| Crystal | Symmetry | Theory | Undoped Seebeck coefficient (a, 900 K) [μV/K] | Undoped Seebeck coefficient (c, 900 K) [μV/K] |
|---|---|---|---|---|
| Cu2CdO4 | I4_1/a, #88 | HSE06+SOC | -760 | -110 |